Calculated properties

crystal; symmetry; method; result
Ti2NbNiSi8; Pmm2; PET-OMat-S (machine-learned potential); frequency of the lowest Γ-point optical mode (negative values denote imaginary frequencies) -78.71 1/cm
CGeSi14; P-4m2, no. 115; GFN1-xTB (tight binding); "modulus of rigidity (Hill average) 47.91 GPa; VRH-averaged elastic modulus E 122.6 GPa; single-crystal elastic constant C11 161.0 GPa; single-crystal elastic constant C12 48.11 GPa; single-crystal elastic constant C13 69.44 GPa; single-crystal elastic constant C33 137.6 GPa"